NbCo (Pnma) / r²SCAN with spin–orbit coupling / anisotropy constant K: 0.62 MJ/m³ / magnetic anisotropy energy (MAE): 0.11 meV per magnetic atom
Mn5Al (Cmmm, no. 65) / r²SCAN with spin–orbit coupling / anisotropy constant K: 0.047 MJ/m³ / magnetic anisotropy energy (MAE): 0.0052 meV per magnetic atom
Li4MnFeO6 (C2, no. 5) / r²SCAN with spin–orbit coupling / anisotropy constant K: 0.017 MJ/m³ / magnetic anisotropy energy (MAE): 0.0053 meV per magnetic atom
NiIr4 (R-3m, no. 166) / r²SCAN with spin–orbit coupling / anisotropy constant K: 2.75 MJ/m³ / magnetic anisotropy energy (MAE): 1.2 meV per magnetic atom
Rb2KCrH6 (Fm-3m) / r²SCAN with spin–orbit coupling / anisotropy constant K: -0.017 MJ/m³ / magnetic anisotropy energy (MAE): -0.017 meV per magnetic atom
FeGaGe (Fddd) / r²SCAN with spin–orbit coupling / anisotropy constant K: 0.21 MJ/m³ / magnetic anisotropy energy (MAE): 0.057 meV per magnetic atom
LiEu4(CN2)3I3 (P63/mmc, no. 194) / r²SCAN with spin–orbit coupling / anisotropy constant K: -0.72 MJ/m³ / magnetic anisotropy energy (MAE): -0.37 meV per magnetic atom
Mg2MnWO6 (R3, no. 146) / r²SCAN with spin–orbit coupling / anisotropy constant K: -0.095 MJ/m³ / magnetic anisotropy energy (MAE): -0.064 meV per magnetic atom